Computed values

When Sc3Nb2C4 (space group R-3m) is calculated with DFT (r2SCAN), the formation energy is -0.73 eV/atom.
When Ti2Au3LiO6 (space group #12) is calculated with DFT (r2SCAN), the formation energy is -1.98 eV/atom.
We ran DFT (r2SCAN) on TiGa5Sc3ZnO15 (space group #12) and found that its formation energy is -2.72 eV/atom.
We ran r2SCAN+rVV10 on Bi4Ba11Te5 (space group #9) and found that its formation energy is -1.62 eV/atom.
When Hf3GeO8 (space group #2) is calculated with DFT (r2SCAN), the formation energy is -3.24 eV/atom.
When Pd8InB (space group R-3) is calculated with DFT (r2SCAN), the formation energy is -0.33 eV/atom.
When Sc2ZrNi2CuSn3 (space group Imm2) is calculated with DFT (r2SCAN), the formation energy is -0.66 eV/atom.
When NbTe4 (space group #130) is calculated with r2SCAN+rVV10, the formation energy is -0.39 eV/atom.
When CrTlGeSeS3 (space group #11) is calculated with DFT (r2SCAN), the formation energy is -0.60 eV/atom.
We ran r2SCANh on Zn15KS15Cl (space group #6) and found that its formation energy is -1.03 eV/atom.
When Ba6Zn6Ge6O25 (space group #1) is calculated with DFT (r2SCAN), the formation energy is -2.19 eV/atom.
We ran r2SCAN+U on NiPrF6 (space group #2) and found that its formation energy is -3.10 eV/atom.